Simulation summary

Crystal & Case & Theory & Remark & log10 of the forward rate constant from the adsorbed state (s⁻¹) at 400 °C \\
\hline
amorphous Al$_2$O$_3$ surface bearing 7.2 OH groups per nm² & reaction O-[C3H7Cl2Si]* + MoO2Cl2 → O-MoOCl2(O[C3H7Cl2Si])* at a full inhibitor layer of trichloro(propyl)silane (bound by Si(nPr)Cl3 + H* → SiC3H7Cl2* + HCl; 2.7 per nm²), surface cell area 1.11 nm², p = 10 Pa & transition-state theory on HSE06-D3(BJ)//r2SCAN+rVV10 & not checked against measurements; an unconfirmed saddle; one patch of a glass that a learned potential made; the slab has a lower form; with estimated vibrations & 3.1 \\